Q: What does rev-vdW-DF2 give for the Ta-Ti-Ru-Co compound TaTiRu2Co2 (space group Imm2) ((010)-plane biaxial strain: -4.5%)?
A: The density of states within about 0.2 eV of the Fermi energy is 1.257 states/eV per atom, the strain energy per atom is 75.14 meV per atom and the average in-plane normal stress (+ tensile, − compressive) is -20.33 GPa.